Simulation summary

formula  system  theory  remark  log10(equilibrium coverage) of the molecularly adsorbed species at 250 °C, as a fraction of sites and with reactions neglected
amorphous Si₃N₄ film surface with NH₂ and NH site densities of 4.3 and 4.3 nm⁻², respectively  HfCl4 adsorbed on a full inhibitor layer of benzotriazole (bound by benzotriazole + NH2* → C6H4N3* + NH3; 3.4 per nm²), at a gas pressure of 10 Pa, in a 1.16 nm² simulation cell  transition-state theory on rev-vdW-DF2//r²SCAN+rVV10  not checked against measurements; one patch of a glass that a learned potential made; the slab has a lower form; with estimated vibrations  -8.5